{"compound": "wurtzite AlN", "space_group": "P63mc", "system": "Zn on Al's site next to a vacancy of N, charge +1, spin 1/2, about Cs symmetry, nucleus: N with 4 Al at 1.84 to 1.92 Å, 1.84 Å from the atom with the most spin, mean of 2 alike", "method": "HSE06", "a_iso(¹⁴N) [MHz]": 5.09, "axial part b of the ¹⁴N hyperfine interaction (A∥ = a_iso + 2b) [MHz]": 1.27, "¹⁴N NQCC [MHz]": 0.38, "electric field gradient asymmetry parameter": 0.48, "local spin population from Voronoi analysis [electrons]": 0.025, "s-projected spin magnetization within the atom's PAW sphere [electrons]": 0.002}